Calculated properties

r2SCAN with semicore states gives an O atom (bonded to 3 Ga at 1.83 to 1.91 Å) in a-In-Ga-O (cation ratio In:Ga = 1:2) (undefected host, quenched structure no. 5) (remark: such values missed their lab check; a learned potential made the glass) a C_Q (e²qQ/h) of ¹⁷O of 4.82 MHz.
PBEsol gives the manganese impurity atom on the (111) facet of rhodium (Rh) (space group Fm-3m) (Mn substituting for a mid-terrace surface Rh atom on unreconstructed vicinal (332), close-packed B-type steps (triangular microfacet), terrace width 12.3 Å, one Mn per 8.0 Å of step) (remark: converged only to about 0.04 eV) a WF shift vs. the pristine surface of 0.06 eV.
PBEsol on r2SCAN geometries predicts that C on O's site (1.4 Å outside the electrode's outer plane; nearest its centre are C at 0.0 Å, W at 2.1 Å and W at 2.1 Å) in a stack of m-HfO2(010) between W(110) electrodes (remark: atoms' shifts narrowly missed their lab check; one small model of the interface; atoms move off their sites) has a defect-induced W 4f core-level binding-energy shift without final-state effects, for an individual atom 3.9 Å from the defect centre of -0.09 eV, a defect-induced O 1s core-level binding-energy shift without final-state effects, for an individual atom 3.9 Å from the defect centre of 0.02 eV and a mean initial-state O 1s core-level shift (CLS) in binding energy due to the defect for 2 atoms at 4.0 Å from its centre of -0.12 eV.
PBEsol predicts that the band of the O-H stretch of hydrogen-bonded OH bonded to Si (one mode per cell) at the reacting site before the step Hf-O-H* + Hf(NMe2)4 → Hf-O-Hf(NMe2)3* + HNMe2 (earlier: HfCl4 binds at O-H and loses Cl as HCl, then H2O replaces the grafted group's Cl with OH, releasing HCl (three times)) on alpha-cristobalite SiO2 (101) surface carrying 4.9 × 10¹⁴ single silanols/cm² (supercell cross-section 1.6 nm²) (remark: not checked against measurements) has an absolute IR intensity A per cell (E-field perpendicular to the surface) of 290 km/mol.
HSE06 predicts that Hf on Al's site next to Ti on Al's site in wurtzite AlN (space group P63mc) (charge +1, spin 1/2, about Cs symmetry, nucleus: Ti with 4 N at 1.94 to 2.08 Å, part of the defect and with the most spin) (remark: transition-metal guests' couplings missed their lab check; much of the isotropic part may be the PAW potential's error; the orbital term is left out, and may be large) has a smallest-magnitude principal value of the ⁴⁷Ti hyperfine tensor of 14.9 MHz, a ⁴⁷Ti principal hyperfine coupling constant (intermediate in magnitude) of 29.5 MHz, a largest-magnitude principal value of the ⁴⁷Ti hyperfine tensor of 65.9 MHz and a core-polarization (CP) term of the ⁴⁷Ti contact hyperfine interaction of 51.7 MHz.
r2SCAN gives interstitial nitrogen at an a-type threading edge dislocation (TED) in silicon carbide (SiC) (space group P63mc) (4H form, slip vector 1/3⟨11-20⟩ on (1-100), line sense along [0001], best core structure found by energy, defect repeat distance along the line 10.1 Å) (remark: not checked against measurements) an ε(+3/+1) − E_VBM in the bulk of 0.25 eV, an ε(+1/0) − E_VBM in the bulk of 0.54 eV and an ε(0/-1) − E_VBM in the bulk of 1.74 eV.
r2SCAN predicts that an O atom (bonded to 2 In and 1 Ga; 3.76 Å from the defect) at interstitial H (charge -1; as H on metal; nearest metals In at 1.8 Å, In at 1.8 Å, Ga at 3.0 Å, Ga at 3.1 Å and In at 3.3 Å) in a-In-Ga-O (cation ratio In:Ga = 2:1) (remark: such values missed their lab check; a learned potential made the glass; usually not the lowest form at this charge) has a C_Q (e²qQ/h) of ¹⁷O of 3.05 MHz and an asymmetry parameter of the nuclear quadrupole interaction of 0.66.
HSE06 ΔSCF on r2SCAN geometries gives an O atom (neighbours Ga at 1.83 Å (which has 4 O), Zn at 1.94 Å (4 O), In at 2.11 Å (5 O); 3.02 Å from the defect) at an O vacancy (charge +2; the missing O was bonded to 1 In, 2 Ga and 1 Zn; nearest metals Ga at 2.1 Å, Ga at 2.3 Å, In at 2.7 Å, Ga at 3.0 Å and Zn at 3.0 Å) in amorphous InGaZnO_x (In/Ga/Zn molar ratio 2/1/1) (remark: not checked against measurements; a learned potential made the glass; includes a lasting rearrangement of the glass; without the cell's charged background, about 0.2 eV higher per unit of positive charge) a ΔBE(O 1s) relative to the O mean in the defect-free film of 0.35 eV.
r2SCAN on r2SCAN+rVV10 geometries predicts that an S atom (in a molecule with no bond to the surface; bonded to 3 O and C) of intact adsorbed MeSO3H on OH-terminated amorphous HfO2 (6.7 OH nm⁻²) (coverage 0.84 × 10¹⁴ cm⁻²) (remark: one small patch, and a learned potential made the glass; at best metastable, as a reacted form is lower) has an initial-state Bader charge of S (no core hole) of 3.18 e, an atoms-in-molecules (AIM) charge on S with the core vacancy present and its charge counted of 2.35 e and an adsorbate's uptake of Bader electrons in response to core ionisation (overstates the charge transfer) of 0.12.
r2SCAN+rVV10//rev-vdW-DF2 gives Ru(acac)3 adsorbed on the Al/Ru termination of RuAl(110) (acac: acetylacetonate) (remark: the same calculation in rev-vdW-DF2 missed its lab check; the slab's lower magnetic state isn't used) a ΔE_ads (negative for stable adsorption) of -4.40 eV and a ΔE_form (ref. Ru(s), CH4(g), H2O(g), H2(g)) of 14.52 eV.
LAK ΔSCF on r2SCAN geometries gives the O atom (of those within 4 Å) whose 1s level changes most at an O vacancy (charge +2) in a-Ga-Zn-O (cation ratio Ga:Zn = 1:2) (remark: not checked against measurements; a learned potential made the glass; without the cell's charged background, about 0.2 eV higher per unit of positive charge; most sites include a lasting rearrangement of the glass) an average O 1s binding energy of the 10 sites bonded to 1 Ga and 3 Zn minus the average for O in the defect-free film of 0.28 eV.
HSE06 predicts that Tc incorporated on the In sublattice in bixbyite indium oxide (space group Ia-3) (indium site having 6 oxygen neighbours, mean distance 2.19 Å, excess of spin-up over spin-down worth 1 μB at charge +3 and 2 μB at charge +2) (remark: such barriers missed their lab check, and real ones can be far lower) has a classical electron-capture energy barrier from the crossing of the configuration-coordinate curves, initial charge +3 of 0.14 eV and a Marcus barrier for electron capture in charge state +3 of 0.16 eV.
r2SCAN+rVV10 predicts that a free-standing (001) slab of monoclinic (P21/c) Hf0.5Zr0.5O2 with 6 cation layers (Hf and Zr in alternate planes, 2×1 cell, bare, doped with 2 N for O and 1 O vacancy per 53 Å² cell, dopants in the outermost cation layer at the face with the lower vacuum level before doping) (remark: not checked against measurements) has a dissolution energy of N from NH3 with formation of H2O of 2.635 eV per N and a doping-induced change in the vacuum-level step (face with the higher undoped vacuum level minus face with the lower) of 0.58 eV.
rev-vdW-DF2 gives SiH2I at the Si-terminated (111) surface of CoSi2 precovered by 1.3 iPr-amd per nm² (1.49 nm² cell, iPr-amd: N,N'-diisopropylacetamidinate) (remark: this method missed its lab check on clean surfaces) a ΔE_f (vs. SiH4(g), HI(g), H2(g)) of -1.78 eV.
transition-state theory on PBEsol with r2SCAN+rVV10's prefactor predicts that Ni adatom on monolayer MoS2, biaxial tensile strain ε = 3%, single-adatom limit (remark: the same calculation in r2SCAN+rVV10 missed its lab check on barriers) has a rate constant k_hop(25 °C) per path, easiest direction of 0.061 s⁻¹, a rate constant k_hop(100 °C) per path, easiest direction of 38 s⁻¹, a rate constant k_hop(250 °C) per path, easiest direction of 57000 s⁻¹ and a rate constant k_hop(400 °C) per path, easiest direction of 3.3e+06 s⁻¹.
RPBE on rescaled r2SCAN geometries predicts that a freestanding [100]-oriented nanowire, 1.15 nm in diameter, of platinum dialuminide (PtAl2) (space group Fm-3m) (36 atoms/cell, cell formula Al24Pt12) (remark: not checked against measurements; partly reconstructed from the ideal cut) has a per-atom excess energy E_exc vs. bulk (0 K) of 0.508 eV atom⁻¹ and an energy relative to bulk, normalised to the nominal surface area (T = 0 K) of 1.34 J m-2.